DFT results

Cs2YbCl4 (space group I4/mmm) / r2SCAN+SOC / computed VBM–CBM gap 0.24 eV
Sn3GeO8 (space group P-4m2), -1% biaxial strain in the (110) plane / r2SCAN+D3(BJ)-ATM / computed VBM–CBM gap 1.84 eV
GaBP2 (space group P-4m2), -0.5% uniaxial strain along [001] / WC / computed VBM–CBM gap 0.23 eV
GeSi4C5 (space group Cm) / PBEsol / computed VBM–CBM gap 0.00 eV
Cu2SiS3 (space group Cmc21), +1% uniaxial strain along [100] / HSE06 / computed VBM–CBM gap 2.52 eV [expt.: unstrained Cu2SiS3 (phase not stated): band gap 2.56 eV]
GeSiC2 (space group P-4m2), +3% biaxial strain in the (001) plane / LDA / computed VBM–CBM gap 1.71 eV
MgCd3S2Te2 (space group Fmm2) / mBJ / computed VBM–CBM gap 1.95 eV
KClF (space group I4/mmm) / HSE03 / computed VBM–CBM gap 4.25 eV
K2AlInO4 (space group P2/m), on the lattice of K2ScInO4 / r2SCANh / computed VBM–CBM gap 3.61 eV
La6InAgZn4 (space group I4/mmm), +2.4% uniaxial strain along [001] / vdW-DF2 / computed VBM–CBM gap 0.00 eV
AgSnGaF6 (space group P312) / TASK / computed VBM–CBM gap 4.13 eV
HfMoSe2Te2 (space group P-3m1), on the lattice of HfZrSe2Te2 / HISS / computed VBM–CBM gap 0.42 eV